First-principles data

[HSE] diamond cubic Si, complex formed by In at a substitutional site and the Si self-interstitial (In(Si)–Si(i)), in its lowest form at each charge (remark: a charge isn't stable at this strain): formation energy relative to the unstrained crystal at -2% biaxial strain in the (001) plane, most stable orientation, defect charge 0 = 252 meV, formation energy relative to the unstrained crystal at +2% biaxial strain in the (001) plane, most stable orientation, defect charge 0 = -362 meV, ΔE_form (+1% strain, uniaxial stress ∥ [110], q = 0, most stable orientation) = -109 meV
[HSE06 on r²SCAN geometries] amorphous 5:1:3 indium-gallium-zinc oxide, O atom (neighbours Ga at 1.83 Å (which has 4 O), Zn at 1.96 Å (4 O), Zn at 2.05 Å (4 O), In at 2.48 Å (6 O); 2.5 Å from the defect) at interstitial H (charge -1; as H on metal; nearest metals In at 1.8 Å, Zn at 1.9 Å, In at 2.3 Å, Ga at 2.5 Å and Zn at 3.4 Å) (remark: such values missed their lab check; a learned potential made the glass; usually not the lowest form at this charge): ¹⁷O C_Q = 3.16 MHz, η (EFG) = 0.32
[RPBE ΔSCF on r²SCAN+rVV10 geometries] adsorbate-free Al (111) facet, surface Al atom (bonded to 9 Al, and to Zn of the adsorbate; 0.1 Å above the adsorbate-free surface's top heavy atom; one of 3 alike) beside reacted ZnEt2 (split into C2H5Zn (on Al) and C2H5 (on Al)), coverage 0.91 per nm² (remark: its lab check passed, but had no case like this; other products may be lower): Al 2p3/2 core-level binding energy relative to EF (calibrated against one experimental peak) = 72.54 eV, Al 2p3/2 core-level shift with respect to the substrate line = -0.10 eV
[r²SCAN] Cu (space group Fm-3m, no. 225), interstitial-substitutional B-S pair (S on the Cu site), 108-site supercell, 4.05 Å apart, sharing 1 host neighbour, B beside 6 Cu: relaxation volume difference ΔΩ_rel (pair minus sum of isolated defects) = 0.0 Å³, largest displacement among the host lattice atoms = 0.24 Å, B Bader charge = -0.25 e, minimum B-Cu distance = 1.94 Å, S Bader charge = -0.76 e, minimum S-Cu distance = 2.44 Å
[r²SCAN] InGaZnO4 (space group R3m) doped with 3.1×10²¹ cm⁻³ Sc on 25% of the Zn sites, crystal with Ga and Zn in separate layers, periodic array of neutral dopants, at the undoped r2SCAN lattice, no spin-orbit coupling (remark: the same calculation in HSE06 missed its lab check): increase in the optical gap ΔEg,opt (undoped host, rigid bands, equal electron density) = 1.984 eV, rigid-band conductivity effective mass of the pure host at the same free-electron density = 0.659 m0, unscreened plasma energy of the undoped host in the rigid-band approximation at the same electron concentration = 2.53 eV
[LAK on r²SCAN geometries] 3C-SiC (F-43m) with Al on 1.56% of the Si sites (7.6×10²⁰ cm⁻³), periodic array of neutral dopants, at the undoped r2SCAN lattice, no spin-orbit coupling (remark: not checked against measurements): Fermi level position below the valence band maximum of the undoped host at the same hole concentration with a jellium background = 0.099 eV
[HSE] alpha-Al2O3, substitutional As impurity at the O site (As(O)), in its lowest form at each charge (remark: not checked against measurements): lowest principal value of the elastic dipole tensor for q = +1, EF = E_VBM (positive = expansive) = 21.3 eV, intermediate principal double-force moment of the defect (elastic dipole, positive = expansive), charge +1, Fermi level at the top of the valence band = 27.7 eV, P1 in the +1 charge state for EF = Ev (elastic dipole principal values ordered P1 ≥ P2 ≥ P3, positive for dilatation of the crystal) = 44.9 eV
[r²SCAN] a-InZnO (In:Zn = 1:3), O atom (of those within 4 Å) whose 1s level changes most at an O vacancy holding one H (charge +1) (remark: such values missed their lab check; a learned potential made the glass; some sites aren't minima in HSE06; some sites include a lasting rearrangement of the glass): ¹⁷O NMR quadrupolar coupling magnitude abs(C_Q), averaged over 12 sites = 3.26 MHz, unsigned ¹⁷O QCC (C_Q), min. over 12 sites = 1.16 MHz, largest absolute ¹⁷O NQCC (C_Q) of 12 oxygen sites = 5.04 MHz, 1σ spread in the magnitude of C_Q(¹⁷O) across 12 sites = 1.10 MHz
[LAK] RbAgF3 (space group I4/mcm, no. 140), r2SCAN structure: Fermi velocity averaged over the Fermi surface = 4.41 ×10⁵ m/s
[HSE06 on r²SCAN geometries] interstitial Co in amorphous InGaZnO4, charge +2, mean over cells (remark: not checked against measurements; a learned potential made the glass; an electronic state is unsure): migration energy barrier to a distance of 10 Å, referenced to the lowest site = 2.23 eV
[DD-PBE0] substitutional N at the O site in a-InGaZnO with In:Ga:Zn = 2:3:1, at an O site originally bonded to Ga at 1.91 Å, Zn at 1.95 Å, Zn at 1.98 Å, In at 2.20 Å, Fermi level at the conduction band minimum, against ½N2 and ½O2 (remark: a learned potential made the glass; not checked against measurements, and a related check on crystals missed; one site in one model; includes a lasting rearrangement of the glass): E_form, charge state +1 = 6.00 eV
[HSE] F interstitial in a TaC(001)/monoclinic HfO2(001)/TaC(001) stack, 2.3 Å from the electrode's outer plane at interface 1, 7.5×10¹³ per cm² (remark: one site in one model; only its sign was checked against measurements): electron barrier shift (positive for an increase in effective work function) = 0.19 eV